First-principles data

In the lab, bulk SiO2 (quartz, P3121) shows a band gap of 9.0 eV (approximate). Calculations on the (0001) surface of α-quartz SiO2 (P3221) (10.9 Å film) with HSE06@PBE yield a computed band gap of 5.66 eV.